| formula | theory | remark | minimum thermal conductivity κ_min at room temperature from the Cahill model [W/m·K] | Cahill-Pohl minimum thermal conductivity at high temperature [W/m·K] | longitudinal elastic wave speed [km/s] | v_T [km/s] |
|---|---|---|---|---|---|---|
| amorphous Sn37In27Si22Ga14 oxide | r2SCAN+rVV10 | a learned potential made the glass | 0.96 | 1.1 | 5.16 | 2.73 |
| amorphous Si50La33Ti17 oxide | r2SCAN+rVV10 | a learned potential made the glass | 0.90 | 1.0 | 5.03 | 2.69 |
| amorphous Se36As22S22Ga20 | r2SCAN+rVV10 | a learned potential made the glass; its conductivities tend to be high | 0.36 | 0.37 | 2.82 | 1.55 |
| amorphous Al0.45Y0.24Si0.19Hf0.12O1.22N0.29 | r2SCAN+rVV10 | a learned potential made the glass | 1.1 | 1.4 | 6.39 | 3.37 |
| amorphous Ge50Te38Sn12 | r2SCAN+rVV10 | a learned potential made the glass; its conductivities tend to be high | 0.36 | 0.36 | 2.94 | 1.64 |
| amorphous Si0.88Zr0.12O0.41N1.06 | r2SCAN+rVV10 | a learned potential made the glass | 1.4 | 1.9 | 8.38 | 4.75 |
| amorphous In2O3-ZnO-Ga2O3-Al2O3 (molar ratio 21.9:43.8:20.3:14.1) | r2SCAN+rVV10 | a learned potential made the glass | 1.0 | 1.1 | 5.38 | 2.77 |
| amorphous SiO1.61N0.26 | r2SCAN+rVV10 | a learned potential made the glass; the cells have voids | 1.2 | 1.4 | 6.86 | 3.98 |
| amorphous La2O3-Al2O3-HfO2 (molar ratio 35.8:30.8:33.3) | r2SCAN+rVV10 | a learned potential made the glass | 0.83 | 0.92 | 4.78 | 2.43 |
| amorphous Si67P20Zr13 oxide | r2SCAN+rVV10 | a learned potential made the glass | 1.0 | 1.1 | 5.51 | 3.21 |
| amorphous ZrO2-SiO2-Al2O3-TiO2 (molar ratio 69.5:15.8:5.3:9.5) | r2SCAN+rVV10 | a learned potential made the glass | 1.1 | 1.3 | 5.93 | 3.11 |
| amorphous Zr0.85Hf0.15O2 | r2SCAN+rVV10 | a learned potential made the glass | 1.1 | 1.2 | 5.85 | 3.05 |
| amorphous ZnO-In2O3-HfO2-Ga2O3 (molar ratio 57.1:16.1:18.6:8.1) | r2SCAN+rVV10 | a learned potential made the glass | 0.94 | 1.0 | 5.00 | 2.52 |
| amorphous HfO2-ZrO2-Al2O3 (molar ratio 55.1:32.6:12.4) | r2SCAN+rVV10 | a learned potential made the glass | 1.0 | 1.2 | 5.32 | 2.78 |
| amorphous SiO2-La2O3-TiO2-B2O3 (molar ratio 67.1:9.2:17.3:6.4) | r2SCAN+rVV10 | a learned potential made the glass | 0.92 | 1.0 | 4.99 | 2.84 |
| amorphous Ga10Ge30Se60 | r2SCAN+rVV10 | a learned potential made the glass; its conductivities tend to be high | 0.33 | 0.33 | 2.58 | 1.44 |